Simulation summary

| compound | space group | system | theory | remark | result |
|---|---|---|---|---|---|
| molybdenum | Im-3m, cubic | ordered substitutional alloy with Ga occupying 1/16 of the Mo sites, Mo15Ga cell in Pm-3m, no net charge | PBEsol | - | lattice constant a_avg expressed for the parent unit cell 3.126 Å |
| copper | Fm-3m, cubic | ordered substitutional alloy with Ta occupying 1/16 of the Cu sites, Cu15Ta, neutral, Im-3m symmetry | r²SCAN | - | lattice constant a_avg expressed for the parent unit cell 3.623 Å |
| W | Im-3m | ordered alloy with Cr on 1 of 16 W sites, neutral W15Cr cell of symmetry Pm-3m | PBEsol | - | lattice constant a_avg expressed for the parent unit cell 3.137 Å |
| GaN | P63mc | ordered alloy with Si on 1 of 8 Ga sites, wurtzite structure, neutral Ga7SiN8 cell of symmetry P3m1 | r²SCAN | - | lattice constant a_avg expressed for the parent unit cell 3.177 Å; average lattice parameter c referred to the host unit cell 5.195 Å |
| indium phosphide | F-43m, cubic | ordered substitutional alloy with Si occupying 1/8 of the In sites, neutral In7SiP8 supercell, space group F-43m | PBEsol | - | lattice constant a_avg expressed for the parent unit cell 5.826 Å |
| aluminum nitride | P63mc, hexagonal | ordered substitutional alloy with B occupying 1/2 of the Al sites, wz-AlBN2, charge-neutral, SG Cm, B in fully occupied (0001) layers | r²SCAN | B has broken a bond, so the cell is no longer wurtzite | lattice constant a_avg expressed for the parent unit cell 2.709 Å; mean lattice constant b of the host's cell 3.135 Å; average lattice parameter c referred to the host unit cell 4.813 Å; average lattice angle α of the host cell 102.21 degrees; mean interaxial angle γ of the host cell 115.61 degrees |